First-principles data

compound & case & theory & remark & ⁵⁵Mn Fermi contact parameter [MHz] & dipolar part T of the ⁵⁵Mn hyperfine interaction (A∥ = a_iso + 2T) [MHz] \\
\hline
GaN & Mn-F pair (Mn_Ga–F_i), charge +1, spin 1, about Cs symmetry, nucleus: Mn with 1 F at 1.85 Å and 4 N at 1.87 to 1.91 Å, part of the defect and with the most spin & HSE06 hybrid DFT & transition-metal guests' couplings missed their lab check; may be spin-contaminated; the orbital term is left out, and may be large & -73.5 & 4.39 \\